First-principles data

Crystal & Case & Functional & Remark & Result \\
\hline
hydroxylated α-Al$_2$O$_3$ (0001) with a bridging OH density of 15.3 nm⁻² & reaction O-H* + TiCp(NMe2)3 → O-Ti(C5H5)(NMe2)2* + HNMe2 (first ligand exchange), cell area 1.37 nm² & rev-vdW-DF2//r2SCAN+rVV10 & r2SCAN+rVV10 missed its lab check on barriers; a lower path may exist; includes a rearrangement after desorption & overall barrier (largest rise from any state to a later one, desorption included) 1.46 eV \\
inward diffusion of B at the Mo(111) surface & 1.9 B atoms/nm², from its most stable site up to 2.15 Å deep to that 2.15 to 4.3 Å deep & rev-vdW-DF2 & not checked against measurements; a host atom moved far off its site & overall barrier (without zero-point energy) 2.14 eV; zero-point correction to the barrier 0.01 eV; rate prefactor (300 °C) 3e+12 s⁻¹ \\
InF$_3$(01$\bar{1}$2) & ligand transfer F* + Ga(CH3)3 → CH3* + GaF(CH3)2, which hands CH3 to a top In atom (originally bonded to 6 F), 1.17 nm² supercell & r2SCAN+rVV10 & this method missed its lab check on barriers; a higher saddle may lie on the way; a ligand has nearly transferred in the adsorbed state; a more strongly bound state lies off this path; the barrier may be largely the molecule's release from another site; the saddle may be that of another motion & overall barrier (largest rise from any state to a later one, desorption included) 1.67 eV \\
α-cristobalite SiO$_2$(101) surface with 4.9 single silanol groups/nm² & reaction O-H* + In(NMe2)3 → O-In(NMe2)2* + HNMe2 (first ligand exchange), cell area 1.63 nm² & HSE06-D3(BJ)//r2SCAN+rVV10 with a ωB97M-V cluster correction & r2SCAN+rVV10 missed its lab check on barriers; no saddle was found; other bonds change too & overall barrier (largest rise from any state to a later one, desorption included) 0.95 eV \\
inward migration of fluorine at the Ni/Si-terminated (010) surface of NiSi & b shortest, c longest axis, 1.7 F atoms/nm², from the most stable site on top to the most stable one up to 2.15 Å below the surface & BEEF-vdW on rescaled rev-vdW-DF2 geometries & not checked against measurements; the saddle leads to a state with a displaced host atom & overall barrier (without zero-point energy) 3.97 eV \\
diffusion of N toward the bulk at the stepped Ru(10$\bar{1}$5) surface & adsorbed nitrogen at 9.9 atoms per nm² (10 per cell), only the most loosely bound atom below the surface, moving from its most favorable site at most 2.15 Å deep to the most favorable one between 2.15 and 4.3 Å deep & RPBE on rescaled rev-vdW-DF2 geometries & not checked against measurements & overall barrier (without zero-point energy) 1.85 eV \\
inward diffusion of B at the Mo/Si-terminated tetragonal MoSi2(110) surface & 1.9 B atoms/nm², from its most stable site up to 2.15 Å deep to that 2.15 to 4.3 Å deep & RPBE on rescaled rev-vdW-DF2 geometries & not checked against measurements; metastable, as a structure with a displaced host atom lies lower; the saddle leads to a state with a displaced host atom & overall barrier (without zero-point energy) 1.86 eV \\
Cl-covered monoclinic HfO$_2$($\bar{1}$11), 9.2 Cl atoms/nm² & ligand transfer Cl* + HI → I* + HCl, which hands I to a top Hf atom (originally bonded to 4 O and 3 Cl), 1.31 nm² supercell & ωB97M-V//r2SCAN+rVV10 & r2SCAN+rVV10 missed its lab check on barriers; a lower path may exist; includes the strain of a crowded layer; the product has a lower form; the saddle may be that of another motion & overall barrier (largest rise from any state to a later one, desorption included) 2.06 eV \\